Computed values

a-In-Zn-O (cation ratio In:Zn = 1:1), O atom (bonded to 2 In and 1 Zn; 3.18 Å from the defect) at interstitial H (charge -1; as H on metal; nearest metals In at 1.8 Å, Zn at 2.3 Å, Zn at 2.7 Å, Zn at 2.9 Å and Zn at 3.0 Å)
functional: DFT (r2SCAN)
remark: not checked against measurements; a learned potential made the glass; usually not the lowest form at this charge; includes a lasting rearrangement of the glass; without the cell's charged background, about 0.2 eV higher per unit of positive charge; with the core hole its sign may differ
initial-state O 1s binding energy relative to the average for oxygen in the defect-free film: -0.69 eV
O 1s binding energy shift in the initial-state approximation, relative to the same atom without the defect: -0.10 eV

melt-quenched amorphous InGaZnO4 (quench rate 270 K/ps), O atom (bonded to 2 In, 1 Ga and 1 Zn; 2.61 Å from the defect) at an O vacancy holding two H (charge 0; as two H on metals; the missing O was bonded to 2 Ga and 1 Zn; nearest metals Zn at 1.8 Å, Ga at 2.0 Å, Ga at 2.2 Å, In at 3.6 Å and Zn at 3.7 Å)
functional: DFT (r2SCAN)
remark: not checked against measurements; a learned potential made the glass; includes a lasting rearrangement of the glass; with the core hole its sign may differ
initial-state O 1s binding energy relative to the average for oxygen in the defect-free film: 0.73 eV
O 1s binding energy shift in the initial-state approximation, relative to the same atom without the defect: 0.50 eV

amorphous InGaZnO_x (In/Ga/Zn molar ratio 2/1/1), O atom (bonded to 2 In, 1 Ga and 1 Zn; 3.27 Å from the defect) at an O vacancy holding two H (charge +2; as one H on metal and a hydroxyl; the missing O was bonded to 1 In, 1 Ga and 1 Zn; nearest metals Ga at 1.8 Å, Zn at 2.1 Å, In at 2.1 Å, Ga at 3.0 Å and Zn at 3.6 Å)
functional: DFT (r2SCAN)
remark: not checked against measurements; a learned potential made the glass; includes a lasting rearrangement of the glass; without the cell's charged background, about 0.2 eV higher per unit of positive charge; with the core hole its sign may differ
initial-state O 1s binding energy relative to the average for oxygen in the defect-free film: 0.28 eV
O 1s binding energy shift in the initial-state approximation, relative to the same atom without the defect: 0.07 eV

amorphous In-Ga oxide (In:Ga = 2:1), O atom (bonded to 4 In; 2.72 Å from the defect) at interstitial H (charge +1; as a hydroxyl; nearest metals In at 2.4 Å, In at 2.6 Å, In at 2.7 Å, In at 2.7 Å and Ga at 2.9 Å)
functional: DFT (r2SCAN)
remark: not checked against measurements; a learned potential made the glass; without the cell's charged background, about 0.2 eV higher per unit of positive charge; with the core hole its sign may differ
initial-state O 1s binding energy relative to the average for oxygen in the defect-free film: -0.05 eV
O 1s binding energy shift in the initial-state approximation, relative to the same atom without the defect: -0.01 eV